Computed values

| Compound | Symmetry | Case | Functional | Electron affinity [eV] |
|---|---|---|---|---|
| rhombohedral CuBiSeTe | R-3m, rhombohedral | two-dimensional structure, number of layers: 2 | HSE06+D3 | 4.46 |
| rhombohedral BeZn3S2Se2 | R3m, rhombohedral | (11-20) facet, film 7.6 angstroms in thickness | hybrid DFT (HSE06) | 3.08 |
| Fr2Te3 | Cmc21 | (110) surface, 13.9 Å film | HSE12 | 2.69 |
| MgHfO3 | R-3 | (10-11) surface, 17.5 Å film | DFT (r2SCAN) | 2.18 |
| orthorhombic GeO2 | Pnma, orthorhombic | (100) facet, film 9.7 angstroms in thickness | TASK | 2.94 |
| tetragonal NaAlSe2 | I-42d, tetragonal | (110) facet, film 7.0 angstroms in thickness | DFT (PBEsol) | 2.87 |
| rhombohedral BaBi2O4 | R-3m, rhombohedral | two-dimensional structure, 1 monolayer | DFT (PBEsol) | 1.67 |
| Fr2NiCl6 | Fm-3m | (110) surface, 7.3 Å film | DFT (PBEsol) | 5.68 |
| monoclinic Ge3S2I2 | C2/m, monoclinic | two-dimensional structure, number of layers: 2 | r2SCAN+rVV10 | 4.05 |
| orthorhombic ordered Hg0.6Zn0.4Se0.2Te0.8 | Imm2, orthorhombic | (010) facet, film 8.9 angstroms in thickness | hybrid DFT (HSE06) | 3.96 |
| cubic Cs2AgGaCl6 | Fm-3m, cubic | (110) facet, film 7.2 angstroms in thickness | DFT (r2SCAN) | 4.23 |
| wolframite-type ScNbO4 | P2/c | (110) surface, 3.7 Å film | DFT (LDA) | 4.11 |
| monoclinic YZrSe3 | P21/m, monoclinic | (010) facet, film 3.8 angstroms in thickness | v2-sregTM | 4.22 |
| LaVO4 | I41/a | (001) surface, 11.9 Å film | mTASK | 2.88 |
| tetragonal Cd4AsSe2I | I-42m, tetragonal | (100) facet, film 12.4 angstroms in thickness | hybrid DFT (HSE06) | 3.69 |
| monoclinic BaAg2SnS2Se2 | C2, monoclinic | (100) facet, film 4.1 angstroms in thickness | hybrid DFT (HSE06) | 3.40 |